HgTe (space group Pm-3n) was studied in r2SCAN+rVV10, where its formation energy equals -0.02 eV per atom. When HgTe (F-43m) is measured, the formation enthalpy is -0.165 eV/atom (298 K).